Computed values

[LAK + defect scattering theory] AlZr (Cmcm, orthorhombic), vacancy–C defect pair (V(Zr)–C(i)), in a hole beside the vacant site (remark: not checked against measurements): average residual resistivity per at.% over crystal directions, dilute limit = 52.2 μΩ cm per at.%
[LAK on r2SCAN geometries] amorphous In-Ga-Zn oxide (In:Ga:Zn = 1:3:2), Ga atom (bonded to 5 O; 3.73 Å from the defect) at an O vacancy (charge 0; the missing O was bonded to 1 In and 2 Ga; nearest metals Ga at 1.6 Å, Ga at 1.8 Å, In at 2.5 Å, Ga at 3.0 Å and Zn at 3.2 Å) (remark: such values missed their lab check; a learned potential made the glass): C_Q(⁷¹Ga) = 6.3 MHz